Q: What does r2SCAN+rVV10 give for Ba₂ZnSe₃ (#62)?
A: The density is 5.42 g/cm3, the decomposition energy (negative if stable) is -17 meV atom⁻¹ and the E_coh is 4.26 eV per atom.

Task: estimate the r2SCAN+rVV10 result for BiZn₃O₃F₅ (#11).
Answer: density 6.35 g/cm3, decomposition energy (negative if stable) 76 meV atom⁻¹ and E_coh 3.74 eV per atom

Task: estimate the r2SCAN+rVV10 result for Sn2TeI2 (Pnma).
Answer: density 5.48 g/cm3, decomposition energy (negative if stable) 25 meV atom⁻¹ and E_coh 2.84 eV per atom

Task: estimate the r2SCAN+rVV10 result for strontium manganite (SrMnO₃) (#62).
Answer: density 5.15 g/cm3, decomposition energy (negative if stable) 40 meV atom⁻¹ and E_coh 5.46 eV per atom

Task: estimate the r²SCAN result for La4Y2O9 (C2/m).
Answer: density 6.27 g/cm3, decomposition energy (negative if stable) 41 meV atom⁻¹ and E_coh 7.01 eV per atom

Task: estimate the r²SCAN result for Ba₂HfTaO₆ (#164).
Answer: density 8.58 g/cm3, decomposition energy (negative if stable) 25 meV atom⁻¹, E_coh 6.94 eV per atom and DOS at EF 0.09 per eV per atom

Q: What does r2SCAN+U give for sodium tantalate (NaTaO₃) (#167)?
A: The density is 7.08 g/cm3 and the decomposition energy (negative if stable) is -52 meV atom⁻¹.
As measured, NaTaO3 (perovskite type, Pnma) has a density of 7.119 g/cm³ (X-ray cell volume).

Task: estimate the r²SCAN result for Hf₈Ti₂₄CuC₂₀S₁₆ (#160).
Answer: density 6.13 g/cm3, decomposition energy (negative if stable) 71 meV atom⁻¹, E_coh 6.58 eV per atom and DOS at EF 0.30 per eV per atom

Q: What does r²SCAN give for HfNi (#62)?
A: The density is 12.32 g/cm3, the decomposition energy (negative if stable) is 8 meV atom⁻¹, the E_coh is 6.00 eV per atom and the DOS at EF is 0.75 per eV per atom.

Task: estimate the r²SCAN result for Ti₂InN (#164).
Answer: density 6.42 g/cm3, decomposition energy (negative if stable) 80 meV atom⁻¹, E_coh 5.27 eV per atom and DOS at EF 0.65 per eV per atom
Experimentally, Ti2InN (P63/mmc) has a density of 6.54 g/cm³ (theoretical density from lattice parameters).

Q: What does PBEsol give for NiPt₂ (#164)?
A: The density is 18.09 g/cm3, the decomposition energy (negative if stable) is 33 meV atom⁻¹ and the DOS at EF is 1.62 per eV per atom.

Task: estimate the r²SCAN result for gadolinium tantalate (GdTaO₄) (#15).
Answer: density 8.82 g/cm3, decomposition energy (negative if stable) -58 meV atom⁻¹ and E_coh 7.37 eV per atom